(001) copper surface (Fm-3m), 8.9 Å film by PW91 -> theoretical band gap 0.00 eV; vs experiment: bulk Cu (Fm-3m): band gap = 0 eV (a metal, no gap)
(110) sphalerite-type cadmium telluride surface, 20.6 Å film by PBE0@PBE -> theoretical band gap 2.46 eV; vs experiment: bulk CdTe (F-43m): band gap = 1.47 eV (300 K)
AgW3 (Fm-3m) by GGA-PBE -> theoretical band gap 0.00 eV
InSbGaAl2As5 (Cm) by PBE+D3 -> theoretical band gap 0.35 eV
SnGePI (Pmn21), ultrathin sheet, 2 layers by HSE06@PBE (remark: doubtful: the k-points may have missed a band edge, or a crossing of bands) -> theoretical band gap 1.41 eV
(100) InGa2P2As surface (Imm2), 4.0 Å film by HSE06@PBE -> theoretical band gap 2.47 eV
(11-20) Al5P3As2 surface (R3m), 5.9 Å film by HSE06 hybrid DFT (remark: doubtful: the step to a band edge, which was taken from another method's bands, may not hold here) -> theoretical band gap 0.95 eV
Hg3ZnSe2Te2 (Pm) by DFT-LDA -> theoretical band gap 0.00 eV